## Li-Pd-Mg compound LiPd2Mg (Fm-3m, no. 225)
PBE results
volume: 15 Å³ per atom

## TaPtSe4 (tantalum platinum selenide) (P2/m, no. 10)
PBE+D3(BJ) results
mean distance from the Ta site to its 6 nearest neighbours: 2.593 Å

## BaCaTi2O6 (barium calcium titanium oxide) (P4/mmm, no. 123), +3% equibiaxial strain in (110)
MACE-MPA-0 (machine-learned potential) results
volume: 13 Å³ per atom

## AgInOS (P3m1, no. 156)
MACE-MPA-0 (machine-learned potential) results
remark: doubtful: it relaxed to a cell whose proportions differ from the given one's by over 8%
lowest optical phonon at the zone centre (negative if imaginary): 15.78 cm⁻¹

## Mn2P2S3Se3 (R3, no. 146), -0.5% equibiaxial strain in (0001)
rev-vdW-DF2 results
magnetic moment: 0.0 μB per atom

## lithium metahafnate (Li2HfO3) (C2/m, no. 12), +3% equibiaxial strain in (001)
PBEsol results
calculated band gap: 4.0 eV

## disodium sulfate-V, +1% [100] uniaxial strain
LDA results
energy relative to the unstrained cell: 0.242 meV/atom
uniaxial stress, positive in tension: 0.793 GPa

## TaMoS4 (P-6m2)
rev-vdW-DF2 results
formation energy: -1.1 eV per atom

## GeTiO3 (P4mm, no. 99)
r²SCAN+SOC results
remark: doubtful
electron effective mass: 1.28 electron masses

## Eu2STe (P4/mmm, no. 123)
PBEsol results
remark: doubtful
density of states within about 0.2 eV of the Fermi level: 0.776 states/eV per atom
spin polarisation near the Fermi level: 82.17 %

## Ni-Au compound Ni5Au3 (I4/mmm, no. 139)
PBEsol results
calculated band gap: 0.0 eV

## Na6CdBr8 (sodium cadmium bromide) (Fm-3m, no. 225)
HSE06 results
calculated smallest direct gap: 4.676 eV